When As_i in cubic Sc2O3 is calculated with hybrid DFT (HSE06) (remark: the guest may have taken a host atom's site), the distance from the As atom to its nearest neighbour, Sc (charge -3) is 2.38 Å.